Simulation summary

* beta-Ga₂O₃ (C2/m), Si–Ca defect pair (Si(Ga)–Ca(Ga)), charge +1, spin 1/2, on the Ga site with 4 O at a mean 1.84 Å and the Ga site with 6 O at a mean 2.00 Å, about C1 symmetry, nucleus: Ga with 4 O at 1.81 to 1.91 Å, 1.91 Å from the atom with the most spin: PBEsol on HSE06 geometries (remark: the isotropic part lacks core polarization) isotropic hyperfine parameter a(⁶⁹Ga) -57.3 MHz, axial hyperfine coupling constant b of ⁶⁹Ga (with A∥ = a + 2b) 1.30 MHz
* an extra Mo atom in amorphous CaMgSi2O6, charge 0, mean over cells' lowest sites: r2SCAN meta-GGA (remark: this method missed its lab check; a learned potential made the glass) separation of the molybdenum atom from its closest neighbor 2.00 Å
* melt-quenched amorphous InGaZnO₄ (quench rate 3 K/ps), O atom (neighbours Ga at 1.85 Å (which has 2 O), Zn at 2.00 Å (4 O), In at 2.20 Å (6 O), In at 2.36 Å (6 O); 3.06 Å from the defect) at an O vacancy holding one H (charge 0; as H on metal; the missing O was bonded to 2 In and 1 Ga; nearest metals Ga at 1.7 Å, In at 2.0 Å, In at 2.4 Å, Ga at 3.3 Å and Zn at 3.4 Å): LAK on r²SCAN geometries (remark: a learned potential made the glass; it may ionize in a larger cell; this form is never the stable one in HSE06) s contribution to the local spin moment in the PAW sphere 0.005 electrons, p spin population ρ_p inside the atom's PAW sphere 0.049 electrons
* single Mn atom adsorbed at the B step edge (triangular microfacet) of Ir(111): RPBE (remark: the same calculation in r2SCAN+rVV10 missed its lab check on metal adatoms) adsorption energy of the adatom attached to the step from the lower terrace, free-atom reference (negative = bound) -3.934 eV
* amorphous In-Zn-O with In:Zn = 1:2, Zn atom (bonded to 4 O; 3.56 Å from the defect) at an O vacancy (charge +2; the missing O was bonded to 1 In and 3 Zn; nearest metals Zn at 2.3 Å, In at 2.4 Å, Zn at 2.8 Å, Zn at 2.9 Å and Zn at 3.0 Å): r2SCAN meta-GGA (remark: such values missed their lab check; a learned potential made the glass; the sign means little, as η is near 1) electric quadrupole interaction constant C_Q(⁶⁷Zn) 20.9 MHz, asymmetry parameter of the nuclear quadrupole interaction 0.95
* the reaction Mo((CH3)3CN)2(N(CH3)2)2* → Mo(CH3C(CH2)(CH3)N)((CH3)3CN)(N(CH3)2)2* + H* on Si-terminated tetragonal MoSi2(112) precovered with 19.4 Mo per nm², 1.65 nm² cell: harmonic transition-state theory on r²SCAN+rVV10//rev-vdW-DF2 (remark: the same calculation in rev-vdW-DF2 missed its lab check on clean surfaces' barriers; may be too fast, as any rise to the separated fragments isn't counted) log10 of the reactive sticking coefficient at 300 °C 0.0
* bare Ta(110), Cl atom (in AlCl2; bonded to Al) of the adsorbed product of the step AlCl3 → AlCl2* + Cl*, coverage 0.81 per nm²: RPBE ΔSCF on r²SCAN+rVV10 geometries (remark: not checked against measurements; the product may have lower forms; a charge-transfer final state, so the main line may lie higher) Cl 2p3/2 binding energy shift relative to Cl bonded to Al in gas-phase AlCl₃ (work function of the adsorbate-free surface added) -2.89 eV
* fluorinated monoclinic HfO2(-111), with 18.3 F per nm², after adding 6.1 HF per nm², one impact of a neutral 50 eV Ar atom, incident along the normal, on a line that passes 1.12 Å from H 2.2 Å below the top and 0.58 Å from O 2.9 Å below the top, slab at 0 K, depths below the host's highest atom, negative above it: r²SCAN molecular dynamics (remark: the total energy wasn't well conserved; one trajectory, not a mean) kinetic energy carried by the projectile 269.9 fs into the trajectory 5.50 eV
* acidic Ti–O hydrolysis (cluster: Ti(OH)₃-OTi(OH)₃, model for: TiO₂, etchant: aq. H₃O⁺), 1 M etchant, +6 explicit H2O, hydrolytic cleavage: r²SCAN-D4/SMD//B3LYP-D4 (remark: this method missed its lab check; the metal has fewer neighbors than in many solids, so may react far more easily than its film; the metal may hold too few waters; ωB97M-V's barriers on metals are below measured ones; forms with a further bridge, which can be much lower, were left out) maximum Gibbs energy rise from the reactants or any minimum to a later transition state at 25 °C 59.2 kJ/mol, log10(k_Eyring/s⁻¹) per bond at 25 °C with 1 mol/L etchant 2.4
* the reaction BH3* → BH2* + H* on Rh(211) precovered with 1.7 acac per nm², 1.78 nm² cell, acac: acetylacetonate: harmonic transition-state theory on RPBE//rev-vdW-DF2 (remark: any barrier to entering the layer is left out) log10 of the reactive sticking probability at 300 °C, assuming no blocking by the layer 0.0
* ligand-exchange pathway from InH₂F + SiH₄ to InH₃ + SiH₃F in the gas phase: transition-state theory with Eckart tunneling on ωB97M-V//ωB97X-D3(BJ) (remark: not checked against measurements; overstated, as the saddle lies below the reactants) log10 per-collision reaction probability (HPL, 100 °C) -4.4, log10 per-collision reaction probability (HPL, 200 °C) -4.2, log10 per-collision reaction probability (HPL, 300 °C) -4.0, log10 per-collision reaction probability (HPL, 400 °C) -3.9
* ordered Hf₀.₅Zr₀.₅O₂ (Pc), N interstitial (Nᵢ), N↑ − N↓ equivalent to 0 μB at q = +1 and 1 μB at q = 0: r2SCAN meta-GGA (remark: one vibration describes it poorly; such values missed their lab check) Huang–Rhys factor on the q = +1 potential energy surface, starting from the q = 0 structure 23, effective vibrational energy ħΩ of the charge +1 state along the +1/0 configuration coordinate 54 meV, effective vibrational energy ħΩ of the charge 0 state along the +1/0 configuration coordinate 33 meV
* 2H-AlN, Zn–Y defect pair (Zn(Al)–Y(Al)), charge 0, spin 1/2, about Cs symmetry, nucleus: N with 4 Al at 1.89 to 1.90 Å, 2.99 Å from the atom with the most spin, mean of 2 alike: r²SCAN on HSE06 geometries (remark: in a test radical the isotropic part was over 25% off the all-electron value) ¹⁴N isotropic hyperfine coupling constant 1.93 MHz, ¹⁴N anisotropic hyperfine constant b (A∥ = a + 2b) 1.29 MHz
* amorphous multicomponent oxide with In, Ga and Zn cations in a mole ratio of 1:2:1, Ga atom (bonded to 5 O; 2.77 Å from the defect) (the higher in shift of 2 such) at interstitial H (charge +1; as a hydroxyl; nearest metals Ga at 2.3 Å, In at 2.6 Å, Ga at 2.8 Å, Ga at 2.8 Å and Ga at 2.9 Å): r2SCAN meta-GGA (remark: not checked against measurements; a learned potential made the glass; without the cell's charged background, about 0.2 eV higher per unit of positive charge; with the core hole its sign may differ) initial-state chemical shift of the Ga 1s binding energy from its mean in the defect-free film 0.42 eV, defect-induced initial-state shift in the Ga 1s binding energy of the same atom 0.16 eV
* Al(CH₂CHCH₂)I(ads) → Al(CH₂CHCH₂)(ads) + I(ads) on Al-terminated NiAl(100): harmonic transition-state theory on optB88-vdW//rev-vdW-DF2 (remark: the same calculation in rev-vdW-DF2 missed its lab check on barriers) log10 of the rate constant of the forward reaction in s⁻¹ at 200 °C 11.6, log10 of the rate constant of the forward reaction in s⁻¹ at 300 °C 11.7, log10 of the rate constant of the forward reaction in s⁻¹ at 400 °C 11.8, log10 of the reverse reaction rate per site in s⁻¹ at unit coverages and 300 °C 9.6
* the gas-phase protolysis TaH3Cp2 + CH3C(O)OH → TaH3(CH3C(O)O)Cp + CpH: ωB97X-D3(BJ) newly formed Ta–O bond distance in product 1 2.15 Å, first-product Mayer bond order for the newly created Ta–O bond 1.00, Hirshfeld stockholder charge on the first product's tantalum atom 0.41 e, H-C bond length in the second product (bond formed by the reaction) 1.11 Å, second-product Mayer bond order for the newly created H–C bond 0.92